Simulation summary

formula	space group	system	experimental value	method	result
low quartz (silica)	-	-	density 2.6 g/cm³ (quartz, 293 K), cohesive energy 6.41 eV per atom (α-quartz)	GGA-PBE	ρ 2.49 g cm⁻³; energy relative to competing phases 10 meV atom⁻¹; E_coh per atom 6.38 eV atom⁻¹
triclinic LiH5TeO6	P1	-	-	r²SCAN+rVV10	ρ 3.69 g cm⁻³; energy relative to competing phases 27 meV atom⁻¹; E_coh per atom 3.76 eV atom⁻¹
hexagonal LuBiF6	P-6	-	-	HSE	computed bandgap energy 6.83 eV
triclinic H2BAsO5	P1	-	-	r²SCAN+rVV10	V/N 10.5 Å3/atom
tetragonal IrCdGe	P4/nmm	NM calculation	-	r²SCAN	ρ 11.72 g cm⁻³; E_coh per atom 4.18 eV atom⁻¹; electronic density of states at the Fermi level N(E_F) 0.391 per eV per atom
trigonal NaBaPO4	P3m1	-	-	GGA-PBE	formation enthalpy -2.61 eV atom⁻¹
hexagonal W2OsBe3	P6_3/mmc	-	-	GGA-PBE	formation enthalpy -0.17 eV atom⁻¹
rhombohedral rubidium iodate	R3m	-	-	diffusion Monte Carlo on cohesion (with LDA's fixed nodes, against r²SCAN+rVV10)	DMC correction to the cohesive energy -0.20 eV atom⁻¹
rhombohedral CrMoF6	R-3	-	-	GGA-PBE	formation enthalpy -2.44 eV atom⁻¹
CeRu3B2	P6/mmm	-	-	r²SCAN	ρ 9.79 g cm⁻³; energy relative to competing phases -26 meV atom⁻¹; E_coh per atom 6.41 eV atom⁻¹; electronic density of states at the Fermi level N(E_F) 0.65 per eV per atom
tetragonal Tl4BaSI4	I4/mmm	-	-	r²SCAN	V/N 41.1 Å3/atom
orthorhombic KAgPdF4	Pmmm	NM calculation	-	r²SCAN	formation enthalpy -1.81 eV atom⁻¹
monoclinic Zr4I5Br3	Pm	-	-	HSEsol	computed smallest direct gap 0.77 eV; ρ 5.69 g cm⁻³; energy relative to competing phases 32 meV atom⁻¹
rhombohedral Ca2SbI	R-3m	-	-	HSE	computed smallest direct gap 2.17 eV
cubic cesium selenide	Fm-3m	-	-	HSE	magnetic moment 0.00 Bohr magnetons per atom
hexagonal CaGaSi	P-6m2	-	-	r²SCAN	V/N 21.4 Å3/atom